Computed values

Crystal, Space group, System, Theory, Remark, Result
NbRh intermetallic, Pm-3m, at the lattice parameters of MnRh, DFT (PBEsol), -, density of states within about 0.2 eV of the Fermi level 1.443 states/eV per atom; mean Fermi velocity 4.681 10⁵ m/s
Ca2In3Sn intermetallic, Cm, -, r2SCAN+SOC, -, density of states within about 0.2 eV of the Fermi level 0.349 states/eV per atom
magnesium gallium silicide Mg2GaSi, Amm2, -, r2SCAN+SOC, -, density of states within about 0.2 eV of the Fermi level 0.164 states/eV per atom; mean Fermi velocity 9.941 10⁵ m/s
palladium boride PdB, I4_1/amd, -, r2SCAN+SOC, -, density of states within about 0.2 eV of the Fermi level 0.295 states/eV per atom
rhodium copper telluride RhCuTe4, P2/m, -, HSEsol, -, density of states within about 0.2 eV of the Fermi level 0.246 states/eV per atom; shear modulus (Hill average) 31.50 GPa; Young's modulus (Hill average) 75.82 GPa; Poisson's ratio (Hill average) 0.204; longitudinal speed of sound in a polycrystal 3.312 km/s; transverse speed of sound in a polycrystal 2.021 km/s
sodium rhodium fluoride NaRhF6, R-3, -, r2SCAN meta-GGA, -, density of states within about 0.2 eV of the Fermi level 0.689 states/eV per atom; spin polarisation near the Fermi level -100 %; largest spin moment on one atom 1.099 μB
Ta4Cu3, P6/mmm, -, TASK, -, density of states within about 0.2 eV of the Fermi level 0.664 states/eV per atom
vanadium tetraphosphide, C2/c, -1.6% biaxial strain parallel to (100), DFT (PBEsol), -, "density of states within about 0.2 eV of the Fermi level 0.431 states/eV per atom; energy relative to the unstrained cell 6.005 meV/atom; mean in-plane stress, positive in tension -4.093 GPa"
calcium platinum boride CaPt3B, P4mm, -, r2SCAN+D3(BJ)-ATM, -, density of states within about 0.2 eV of the Fermi level 0.316 states/eV per atom
Hf3BN2, Immm, -2.25% biaxial strain parallel to (001), r2SCAN meta-GGA, -, "density of states within about 0.2 eV of the Fermi level 0.219 states/eV per atom; mean in-plane stress, positive in tension -13.04 GPa"
V2Ni2PtPd intermetallic, Pmm2, -0.5% biaxial strain parallel to (100), WC, -, "density of states within about 0.2 eV of the Fermi level 0.838 states/eV per atom; energy relative to the unstrained cell 0.829 meV/atom; mean in-plane stress, positive in tension -2.166 GPa"
Ta2NbWAg2, Cmmm, -, optPBE-vdW, -, density of states within about 0.2 eV of the Fermi level 0.604 states/eV per atom
Ga4Pb, I4/m, -, r2SCAN+rVV10, doubtful, density of states within about 0.2 eV of the Fermi level 0.387 states/eV per atom
CaPtSi3, I4mm, -, DFT (PBEsol), -, "density of states within about 0.2 eV of the Fermi level 0.275 states/eV per atom; Drude plasma energy (mean over directions) 4.726 eV; Drude plasma energy (in the basal plane) 4.974 eV; Drude plasma energy (along c) 4.184 eV; resistivity times mean free path, ρλ (mean over directions) 16.52 10⁻¹⁶ Ω m²; resistivity times mean free path, ρλ (in the basal plane) 15.48 10⁻¹⁶ Ω m²"
HfTiTe4, P2/m, at 3 GPa, HSE06+D3(BJ), -, density of states within about 0.2 eV of the Fermi level 0.237 states/eV per atom
YNiHgSn2 intermetallic, I-4m2, -, LDA (VWN), -, density of states within about 0.2 eV of the Fermi level 0.315 states/eV per atom